First-principles data

At the ωB97X-D3(BJ) level, the gas-phase conversion of CrO2Cl2 to CrO2(NH2NH)Cl via protonolysis by N2H4 with release of HCl shows an entropy of reaction at 298 K and 1 bar of -21.2 J/(mol K) and a ZPE correction to ΔH_rxn of -9.1 kJ/mol.

At the ωB97X-D3(BJ) level, the transition state of the gas-phase ligand exchange SiH(CH3)3 + SiCl(CH3)3 → SiHCl(CH3)2 + Si(CH3)4 (singlet path, step 2 of 2) shows an abs(ν_imag) of 173 cm-1, a H···Cl separation in the additional bonding contact between the reactants of 1.96 angstrom, a MBO of the extra H–Cl bond between the two reactants of 0.21 and a Hirshfeld charge of the first reactant fragment of 0.20 e.

At the PBEsol on HSE06 geometries level, the tantalum-aluminum pair (Ta_Hf–Al_Hf) in HZO (space group Pc, monoclinic) (polar orthorhombic phase, Hf and Zr in alternate (001) planes, charge +1, spin 1/2, about C1 symmetry, nucleus: Al with 6 O at 1.91 to 1.98 Å, part of the defect, 1.95 Å from the atom with the most spin) shows an e²qQ/h of ²⁷Al of 3.22 MHz and a Voronoi atomic spin population ρ of -0.007 electrons.

According to DD-RSH-CAM, nickel at the arsenic position in monoclinic arsenic triselenide (on the 4e site with 3 Se neighbours at a mean 2.42 Å) (remark: a less sure level; this method missed its lab check on levels) has a ZPL energy for electron capture by the 0 charge state of 1.65 eV, a reorganization energy for electron capture by the q = 0 defect of 0.28 eV, a mean phonon energy of the q → q − 1 electron-capture transition with q = 0 of 20 meV, a lower limit on the Huang–Rhys factor for electron capture by a center of charge 0 of 14.0, a classical barrier for nonradiative electron capture in the 0 charge state of 1.67 eV and a peak emission energy Eem for electron capture at charge 0 (if radiative) of 1.37 eV.

According to r²SCAN, an In atom (bonded to 4 O; 3.02 Å from the defect) at an O vacancy holding two H (charge +2; as one H on metal and a hydroxyl; the missing O was bonded to 4 Zn; nearest metals Zn at 1.8 Å, Zn at 2.1 Å, Zn at 2.7 Å, Zn at 2.9 Å and Ga at 3.5 Å) in amorphous InGaZnO_x (In/Ga/Zn molar ratio 1/3/6) (remark: not checked against measurements; a learned potential made the glass; without the cell's charged background, about 0.2 eV higher per unit of positive charge; with the core hole its sign may differ) has an initial-state In 1s core-level shift (CLS) from the mean In binding energy in the defect-free film of 0.63 eV and an initial-state contribution to the In 1s binding energy shift, referenced to the same atom with no defect present of 0.31 eV.

At the rev-vdW-DF2 level, a single Sb atom adsorbed on graphene (remark: not checked against measurements) shows an adatom binding energy relative to the free atom (negative = bound) of -0.181 eV.

At the GGA-PBEsol level, the band of the Si-O stretch of OH bonded to Si (mixed with the motion of the slab's own bonds; bend of OH bonded to Si; 5 modes per cell) at the reacting site before the step Hf-O-H* + TiCl4 → Hf-O-TiCl3* + HCl (earlier: HfCl4 binds at O-H and loses Cl as HCl, then H2O replaces the grafted group's Cl with OH, releasing HCl (three times)) on (101)-oriented alpha-cristobalite SiO2 with 4.9 Q3 Si-OH surface sites per nm² (1.6 nm² cell) shows a d_avg of the bonds involved in the stretching mode of 1.629 angstrom.

At the HSE level, a vacancy of W in 2H-WS2 (space group P63/mmc) (net spin 0 μB at charge 0 and 1 μB at charge -1) (remark: such values missed their lab check) shows a spectral width of the emission at T = 0 K (h⁺ capture, initial q = -1) of 0.07 eV.

At the HISS level, Ir on Zr's site in monoclinic ZrO2 (space group P21/c) (net spin 1 μB at charge -4 and 0 μB at charge -5) (remark: it has rearranged away from the named sites; one charge is never the lowest (negative U); such barriers missed their lab check, and real ones can be far lower) shows a classical electron capture barrier at charge -4 from the configuration coordinate diagram of 0.00 eV and an activation barrier for capture of an electron at charge -4, Marcus model of 0.01 eV.

According to r²SCAN, the vacancy-nitrogen pair (V_Se–N_Se) in zinc-blende ZnSe (space group F-43m, cubic) (charge -1, atom: Zn with 1 N at 1.91 Å and 2 Se at 2.46 Å, 1.9 Å from the defect) has a ground-state Bader charge of Zn of 0.88 e and a Zn Bader charge variation ΔQ with respect to the perfect lattice of 0.07 e.

According to LC-ωPBE-D3(BJ)/SMD//B3LYP-D4, the aqueous oxidation of the Si-Ge bond of Si(OH)2-Ge on an edge of a ten-atom cage cut from silicon and capped with H, as on a (100) face, with Si elsewhere (a cluster model of SiGe) by peracetic acid (3 further explicit waters, etchant at 1 mol/L, multistep oxidation) (remark: this method missed its lab check) has a reactant-complex free energy at 25 °C, referenced to the free reactants of 8.6 kJ/mol, a free energy of TS1 (Si–O formation with H transfer) relative to the isolated reactants at 25 °C of 72.9 kJ/mol, a free energy of the adduct intermediate relative to the isolated reactants at 25 °C of 73.5 kJ/mol, a free energy of the second transition state (formation of the Ge-O bond with cleavage of the Si-Ge and O-O bonds) with respect to the isolated reactants at 25 °C of 85.7 kJ/mol and a free energy of the product complex with respect to the isolated reactants at 25 °C of -434.4 kJ/mol.

According to harmonic transition-state theory on rev-vdW-DF2, bond scission in Co(CO)3(NO)* to give Co(CO)2(NO)* and CO* on Si-terminated CoSi2(111) with a pre-existing I adlayer of 5.4 atoms per nm² (1.12 nm² cell) (remark: this method missed its lab check on clean surfaces' barriers; DFT didn't follow the whole path; may be too fast, as any rise to the separated fragments isn't counted) has a base-10 logarithm of the forward reaction rate constant in s⁻¹ at 200 °C of 3.0, a base-10 logarithm of the forward reaction rate constant in s⁻¹ at 300 °C of 4.2, a base-10 logarithm of the forward reaction rate constant in s⁻¹ at 400 °C of 5.0 and a log10 of the unblocked reaction probability per gas-surface encounter at 300 °C (no blocking by the layer) of -10.3.

At the DD-RSH-CAM level, lead at the cadmium position in CdMg3Te4 (space group P-43m, cubic) (an ordered alloy) shows a highest thermodynamically stable charge state of 2 e and a minimum stable charge q_min of 0.00 e.

According to r2SCAN+rVV10, the reaction Zr(NMe2)2* + 2 F* → Zr vacancy + ZrF2(NMe2)2(g) at a top Zr atom (originally bonded to 6 F) on (-111)-oriented β-ZrF4 surface (1.80 nm² cell) (remark: not checked against measurements; a state may be metastable) has a desorption energy of the etching product of 3.00 eV.

According to rev-vdW-DF2, the reaction H2* → 2 H* on Al-terminated γ-TiAl(110) precovered with 4.4 N(CH3)2 per nm² (1.37 nm² cell) (remark: not checked against measurements) has an energy of reaction with all species adsorbed separately of -1.54 eV.

According to PBE0-D3(BJ)/SMD//B3LYP-D4, the Sc-N bond cleavage of Sc(OH)F(H2O)-NHSc(OH)2(H2O) by aqueous H2O2 on a path conserving the O-O bond of H2O2, with Sc(OH)F(H2O)-NHSc(OH)2(H2O) a cluster model of ScN (3 further explicit waters, etchant at 1 mol/L, a path on which the metal first binds the new group) (remark: this method missed its lab check; the metal has fewer neighbors than in many solids, so may react far more easily than its film; the metal may hold too few waters; ωB97M-V's barriers on metals are below measured ones; forms with a further bridge, which can be much lower, were left out) has a Gibbs free energy barrier at 25 °C (largest rise from the reactants or any preceding minimum, including off-path minima) of 45.6 kJ/mol and a log10 of the Eyring rate constant per bond (s⁻¹) at 25 °C and 1 M etchant of 4.8.